Computed values

We ran PET-MAD-S 1.6 (machine-learned potential) on Hf3Se5Te (space group Cm, #8) (remark: doubtful: it includes the strain energy of another functional's geometry) and found that its E_form is -1.44 eV per atom.